rhombohedral CsAuH₂ in R3̄m
functional: DFT-HSE06
calculated minimum direct energy gap: 4.356 eV

Hg2Ga2S3Se in Cm
functional: r2SCAN+rVV10
ρ: 6.229 g/cm^3
mean NN distance: 2.351 angstrom
length of lattice vector a: 16.05 angstrom
b: 3.813 angstrom
unit-cell edge length c: 6.839 angstrom
β (conventional cell): 114.3 deg

trigonal SrMg₂H₆ in P3̄1m, -2.25% (112̄0) biaxial strain
functional: DFT-PBEsol
volume: 12 Å³ per atom

rhombohedral CuGePTe in R3m
functional: SevenNet-0 (machine-learned potential)
E_form: -0.1 eV per atom

Nb3In in Cmmm
functional: DFT-PBEsol
λ: 0.829
electronic MFP λe (T = 300 K): 3.447 nm

rhombohedral Pd₃O₈ in R3̄, at the lattice parameters of Ni₃O₈
functional: DFT (LDA)
DOS within ~0.4 eV of EF: 0.508 states/eV per atom

monoclinic Pb₆Se₃S₂ in C2/m
functional: DFT-r2SCAN
E_form: -0.5 eV per atom

tetragonal EuC₂ in I4/mmm
functional: mBEEF
DOS within ~0.2 eV of EF: 1.827 states/eV per atom
mean carrier speed at the Fermi energy: 0.566 10⁵ m/s
spin polarization around the Fermi energy: 95.89 %
maximum site-projected spin moment: 6.621 Bohr magnetons